trigonal Mo<sub>2</sub>V<sub>2</sub>SeTe<sub>7</sub> (P3m1) was studied in DFT-LDA, where its density of states within about 0.4 eV of the Fermi energy equals 0.457 states/eV per atom, its electron spin polarization in an energy window around E<sub>F</sub> equals -6.90 % and its largest local spin magnetic moment μ<sub>spin</sub> equals 0.670 Bohr magnetons.
trigonal Pt<sub>2</sub>Co<sub>9</sub>Fe (P3m1) (+2% isotropic strain within the (11-20) plane) was studied in HSE (remark: doubtful: the cells may be in different spin or electronic states, so their differences needn't come from the stated change), where its density of states within about 0.4 eV of the Fermi energy equals 0.266 states/eV per atom, its electron spin polarization in an energy window around E<sub>F</sub> equals -14.31 % and its largest local spin magnetic moment μ<sub>spin</sub> equals 3.166 Bohr magnetons.
tetragonal AlNi<sub>12</sub>P<sub>3</sub> (P4/mmm) (under biaxial strain of +1.6% in the (100) plane, other dimensions fixed) was studied in HSE, where its density of states within about 0.4 eV of the Fermi energy equals 0.420 states/eV per atom, its E<sub>strained</sub> − E<sub>unstrained</sub> equals 7.763 meV/atom and its average in-plane stress (tensile positive) equals 7.134 GPa.
monoclinic V<sub>3</sub>Ta<sub>5</sub>N<sub>6</sub> (C2/m) was studied in r²SCAN, where its density of states within about 0.4 eV of the Fermi energy equals 0.415 states/eV per atom, its G<sub>VRH</sub> equals 167.3 GPa, its Young's modulus (Voigt–Reuss–Hill average) equals 426.4 GPa, its Poisson's ratio (Voigt–Reuss–Hill average) equals 0.274, its longitudinal acoustic velocity (polycrystalline average) equals 6.580 km s⁻¹ and its isotropic aggregate V<sub>S</sub> equals 3.669 km s⁻¹.
Au8InSn2 (C2/m) was studied in r²SCAN, where its density of states within about 0.4 eV of the Fermi energy equals 0.320 states/eV per atom.
monoclinic W<sub>3</sub>Sr<sub>2</sub>O<sub>8</sub> (C2/m) was studied in DFT-LDA (remark: doubtful: a missing or small moment may come from starting with too little spin, or none), where its density of states within about 0.4 eV of the Fermi energy equals 0.147 states/eV per atom.
trigonal Sn<sub>6</sub>N<sub>6</sub>TeS<sub>2</sub> (P-31m) was studied in GGA-PBEsol, where its density of states within about 0.4 eV of the Fermi energy equals 0.222 states/eV per atom, its G<sub>VRH</sub> equals 26.93 GPa, its Young's modulus (Voigt–Reuss–Hill average) equals 75.13 GPa, its elastic tensor component C<sub>11</sub> equals 196.9 GPa, its elastic tensor component C<sub>12</sub> equals 98.60 GPa and its elastic tensor component C<sub>13</sub> equals 77.80 GPa.
monoclinic SnV<sub>3</sub>O<sub>8</sub> (P2) was studied in GGA-PBEsol, where its density of states within about 0.4 eV of the Fermi energy equals 0.438 states/eV per atom, its electron spin polarization in an energy window around E<sub>F</sub> equals 88.36 % and its largest local spin magnetic moment μ<sub>spin</sub> equals 1.126 Bohr magnetons.
ZrIr2SiGe (I4mm) (on the lattice of ZrNi2SiGe) was studied in DFT-LDA, where its density of states within about 0.4 eV of the Fermi energy equals 0.330 states/eV per atom.
trigonal AlNbTiC (P-3m1) (P-3m1 configuration, 0% heteroatomic pairs) was studied in rSCAN, where its density of states within about 0.4 eV of the Fermi energy equals 0.330 states/eV per atom.
Within r²SCAN, monoclinic MnBPb (P2<sub>1</sub>/m) (parallel spins) is found to have a density of states within about 0.4 eV of the Fermi energy of 0.437 states/eV per atom, an electron spin polarization in an energy window around E<sub>F</sub> of -11.09 % and a largest local spin magnetic moment μ<sub>spin</sub> of 3.558 Bohr magnetons.
orthorhombic Co<sub>6</sub>Zr<sub>5</sub>Sc (Immm) (spin-unpolarized) was studied in r²SCAN-L, where its density of states within about 0.4 eV of the Fermi energy equals 1.054 states/eV per atom.
CrPt2Cd (P4/mmm) (+2.4% uniaxial strain along [110], other dimensions held) was studied in GGA-PBEsol, where its density of states within about 0.4 eV of the Fermi energy equals 0.729 states/eV per atom, its largest local spin magnetic moment μ<sub>spin</sub> equals 2.194 Bohr magnetons, its E<sub>strained</sub> − E<sub>unstrained</sub> equals 7.206 meV/atom and its σ (uniaxial, tension positive) equals 6.144 GPa.
orthorhombic CrZr<sub>2</sub>Hf<sub>2</sub>N<sub>5</sub> (Immm) (spin-unpolarized) was studied in HSE, where its density of states within about 0.4 eV of the Fermi energy equals 0.256 states/eV per atom.
tetragonal CoIr<sub>9</sub>Ru<sub>2</sub> (P4/mmm) (+2.4% isotropic strain within the (001) plane) was studied in GGA-PBEsol, where its density of states within about 0.4 eV of the Fermi energy equals 1.072 states/eV per atom, its electron spin polarization in an energy window around E<sub>F</sub> equals -0.28 %, its E<sub>strained</sub> − E<sub>unstrained</sub> equals 30.00 meV/atom and its average in-plane stress (tensile positive) equals 14.29 GPa.
Within optB88-vdW, orthorhombic InMgAg<sub>2</sub>Sr<sub>12</sub> (Cmmm) is found to have a density of states within about 0.4 eV of the Fermi energy of 0.905 states/eV per atom.
Ba6Bi3O2 (I4/mmm) was studied in HSE, where its density of states within about 0.4 eV of the Fermi energy equals 0.581 states/eV per atom.
Within GGA-PBEsol, monoclinic Fe<sub>7</sub>Pd<sub>3</sub> (C2/m) (FM) is found to have a density of states within about 0.4 eV of the Fermi energy of 1.023 states/eV per atom, an electron spin polarization in an energy window around E<sub>F</sub> of -48.31 % and a largest local spin magnetic moment μ<sub>spin</sub> of 2.749 Bohr magnetons.
orthorhombic Nb<sub>4</sub>Ti<sub>2</sub>ZrHfGe<sub>4</sub> (Amm2) was studied in HSE, where its density of states within about 0.4 eV of the Fermi energy equals 0.395 states/eV per atom.
Within vdW-DF2, monoclinic ZrSc<sub>4</sub>O (C2/c) (+4.5% strain along the [100] axis, no transverse cell relaxation) is found to have a density of states within about 0.4 eV of the Fermi energy of 1.268 states/eV per atom.
Mn7Ga2O6 (C2/m) was studied in optPBE-vdW, where its density of states within about 0.4 eV of the Fermi energy equals 0.526 states/eV per atom, its electron spin polarization in an energy window around E<sub>F</sub> equals -8.03 % and its largest local spin magnetic moment μ<sub>spin</sub> equals 3.760 Bohr magnetons.
monoclinic WMg<sub>2</sub>N<sub>3</sub> (C2/c) was studied in HSE, where its density of states within about 0.4 eV of the Fermi energy equals 0.087 states/eV per atom.
Within r²SCAN, triclinic copper tungstate (at p = 1.5 GPa) is found to have a density of states within about 0.4 eV of the Fermi energy of 0.373 states/eV per atom.
Within r²SCAN, tetragonal Ni<sub>9</sub>Mn<sub>2</sub>Hf (P4/mmm) (uniaxial strain ∥ [100]: -1.5%) is found to have a density of states within about 0.4 eV of the Fermi energy of 0.591 states/eV per atom, an electron spin polarization in an energy window around E<sub>F</sub> of -25.49 %, a largest local spin magnetic moment μ<sub>spin</sub> of 3.693 Bohr magnetons, an E<sub>strained</sub> − E<sub>unstrained</sub> of 1.276 meV/atom and a σ (uniaxial, tension positive) of -2.364 GPa.
Within r²SCAN, Pb6GeSi5 (P3m1) (on the lattice of Sn6GeSi5) is found to have a density of states within about 0.4 eV of the Fermi energy of 0.203 states/eV per atom.
Within GGA-PBEsol, monoclinic InAu<sub>5</sub>Pd<sub>6</sub> (P2/m) (in the unit cell of Pd<sub>6</sub>Au<sub>5</sub>Ag) is found to have a density of states within about 0.4 eV of the Fermi energy of 0.579 states/eV per atom, a G<sub>VRH</sub> of 44.94 GPa, a Young's modulus (Voigt–Reuss–Hill average) of 125.2 GPa, a Poisson's ratio (Voigt–Reuss–Hill average) of 0.393, a longitudinal acoustic velocity (polycrystalline average) of 4.082 km s⁻¹ and an isotropic aggregate V<sub>S</sub> of 1.711 km s⁻¹.
Within LAK, monoclinic GaCaP<sub>2</sub>O<sub>8</sub> (C2/m) is found to have a density of states within about 0.4 eV of the Fermi energy of 0.544 states/eV per atom.
orthorhombic In<sub>6</sub>AgZnAu<sub>4</sub>Y<sub>4</sub>Cd<sub>2</sub> (Imm2) was studied in r²SCAN, where its density of states within about 0.4 eV of the Fermi energy equals 0.309 states/eV per atom.
Within HSE06+D3(BJ), Sb3Ga3N5As (P3m1) (+1% biaxial strain in the (0001) plane) is found to have a density of states within about 0.4 eV of the Fermi energy of 0.153 states/eV per atom.
Within r²SCAN, orthorhombic VTa<sub>2</sub>HfO<sub>8</sub> (C222) (at p = 12 GPa) is found to have a density of states within about 0.4 eV of the Fermi energy of 0.231 states/eV per atom, an electron spin polarization in an energy window around E<sub>F</sub> of 78.38 % and a largest local spin magnetic moment μ<sub>spin</sub> of 2.293 Bohr magnetons.
triclinic Al<sub>5</sub>Pd<sub>2</sub>NiCo<sub>2</sub> (P-1) was studied in SOGGA, where its density of states within about 0.4 eV of the Fermi energy equals 0.553 states/eV per atom.
tetragonal PtZnAg<sub>8</sub>La<sub>10</sub> (I4/mmm) was studied in r²SCAN+SOC, where its density of states within about 0.4 eV of the Fermi energy equals 0.913 states/eV per atom.